First-principles data

Mn2Pd3Ag4Au2 (C2/m); HSE06 hybrid DFT; net magnetization: 0.8 μB per atom
melilite-type Y₂Be₂SiO₇, (100)-oriented surface, 7.3 Å thick film; HSE06 hybrid DFT; EA: 1.3 eV
hexagonal GaTi₃Zr₃Sb₂ (P6̄2m, #189), V_Zr (q = 0), vs. pure elements, 27 atoms/cell; PET-OMat-S (machine-learned potential); ΔEf: 2.9 eV
Pb6Se5 (C2/m); MACE-MPA-0 (machine-learned potential); volume per atom: 31 Å³/atom
trigonal RhZr₆Sb₂ (P31m, #157), Pb_Sb, 1 of 6 replaced; AM05 (remark: doubtful: it includes the strain energy of another functional's geometry); substitution energy: 1.5 eV
rhombohedral Zn₂Cd₃Se₂Te₃ (R3m, #160), (112̄0)-oriented surface, 6.5 Å thick film; r2SCAN meta-GGA; EA: 3.7 eV
orthorhombic Au₂KRbS₂ (Amm2, #38), P_S (6-fold site), 1 of 8 replaced; DFT (PBEsol); substitution energy: 1.6 eV
monoclinic Fe₂La₂P₂N (C2/m, #12), (110)-oriented surface, 10.4 Å thick film; r2SCAN+rVV10; computed bandgap: 0.0 eV
rhombohedral HgNaF₃ (R3c, #161), (112̄0)-oriented surface, 11.7 Å thick film; DFT-LDA; valence band maximum below the vacuum level: 7.5 eV
orthorhombic Ge₂Si₅C (Amm2, #38), B_C, 1 of 4 replaced; r2SCAN meta-GGA; D(E) averaged from about 0.4 eV below to about 0.4 eV above EF: 0.125 states/eV per atom
cubic IrO₂ (Pa3̄, #205); HSE06 hybrid DFT; D(E) averaged from about 0.4 eV below to about 0.4 eV above EF: 0.529 states/eV per atom
cubic GaPdRhMg (F4̄3m, #216), V_Pd (q = 0), vs. pure elements, 32 atoms/cell; MACE-MPA-0 (machine-learned potential); ΔEf: 1.4 eV